DFT results

r²SCAN run on ZrB₂ in P6/mmm, hexagonal, chromium diffusion via vacancies, substitutional on the Zr site, paired with V_Zr finished: chromium Bader net charge in the minimum-energy state = 1.08 e, Cr magnetic moment in the lowest-energy configuration = 2.29 μ_B, ΔV_rel (ground state) = -9.6 Å3, minimum Cr-B distance in the ground state = 2.46 Å, minimum Cr-Zr distance in the ground state = 3.09 Å